Computed values

Calculations on a neutral K-site vacancy (site 2 of 2) in LaK2RbI6 (space group R3) (30-atom supercell, referenced to the pure elements) with r²SCAN+D4 (remark: doubtful: it includes the strain energy of another functional's geometry) yield a defect formation energy of 4.76 eV.

Calculations on a neutral S vacancy (site 3 of 3) in HgZn3S3Te (space group R3m) (32-atom cell, from the pure elements) with DFT (PBEsol) (remark: doubtful) yield a defect formation energy of 3.66 eV.